First-principles data

HfS$_5$SeSn$_2$ in P3m1, no. 156 | r2SCAN+D3(BJ) | a: 3.678 angstrom | c: 17.96 angstrom
graphite (C) in P6$_3$/mmc, no. 194, freestanding sheet, 2-layer slab | rVV10 | cleavage energy E$_{cl}$: 0.47 J m-2
(010) marcasite-type OsP$_2$ surface, 11.8 Å thick film | PBEsol | ionization potential: 5.39 eV
Al$_6$AsP$_2$Sb$_3$ in P31m, no. 157 | MACE-MPA-0 (machine-learned potential) | incompressibility: 68 GPa
CuPt-ordered Ga2AsSb in R3m, (11-20) surface, 4.2 Å film | PBE | ionization potential: 5.04 eV
Al3InAs4 in P-43m | PBE+D3 | formation energy: -0.44 eV/atom
Nb2C in P-3m1, (11-20) surface, 6.3 Å film | PBE | ⟨d$_{NN}$⟩: 2.109 angstrom | distance between the top and bottom atomic planes of the slab: 4.574 angstrom | minimum distance between any two atoms: 2.070 angstrom
SnGeS2 in Pmc21, sheet, 1 layer | LDA (remark: doubtful) | EA: 3.88 eV
Ni$_3$Pt$_2$ in C2/m, no. 12 | rSCAN | electronic DOS in a window of about ±0.4 eV centered on the Fermi energy: 1.091 states/eV per atom | near-E$_F$ spin polarization: -65.04 % | maximum local spin moment: 0.819 Bohr magnetons
MgSnSSe in R3m | LDA | average volume per atom: 21.7 Å^3/atom
(010) AlAs$_3$GaIn surface in Imm2, no. 44, 8.2 Å thick film | PBE+D3(BJ) | ionization potential: 5.00 eV
(11$\bar{2}$0) ordered Mg$_{0.4}$Zn$_{0.6}$S surface in R3m, no. 160, 7.7 Å thick film | PBEsol | specific surface energy: 0.52 J m-2